First-principles data

ScAl2Si (I-4m2), (100) surface, 5.8 Å film by r2SCAN → surface energy 1.30 J/m²
NbCoAl(010) surface (Pnma, no. 62), 5.8 Å film by MS0 (remark: doubtful: it includes the strain energy of another functional's geometry) → surface energy 2.37 J/m²
Mg4IrRh3(10-10) surface (R-3m, no. 166), 3.8 Å film by r2SCAN → surface energy 1.66 J/m²
BiAsS3(001) surface (Pnma, no. 62), 6.5 Å film by r2SCAN → surface energy 0.18 J/m²
CuBiO3(100) surface (Pnma, no. 62), 6.6 Å film by r2SCAN (remark: doubtful: it includes the strain energy of another functional's geometry) → surface energy 0.43 J/m²
BaPd2Au(11-20) surface (R-3m, no. 166), 4.6 Å film by PET-OMAD-S (machine-learned potential) → surface energy 0.98 J/m²
Cd2HgTe3(010) surface (Cc, no. 9), 13.8 Å film by SevenNet-0 (machine-learned potential) → surface energy 0.12 J/m²
Ti2PdSi2 (P4/mbm), (100) surface, 6.2 Å film by MS-B86bl (remark: doubtful: it includes the strain energy of another functional's geometry) → surface energy 2.09 J/m²
KInO2(11-20) surface (P6_3/mmc, no. 194), 6.6 Å film by r2SCAN → surface energy 0.93 J/m²
CaY2Cu(110) surface (P4/mmm, no. 123), 7.4 Å film by PBEsol → surface energy 0.84 J/m²
YNi2SiP(100) surface (I4mm, no. 107), 3.9 Å film by r2SCAN → surface energy 1.74 J/m²
Rb2MgFeH6(11-20) surface (P-3m1, no. 164), 9.0 Å film by MACE-MPA-0+D3(BJ) (machine-learned potential) → surface energy 0.49 J/m²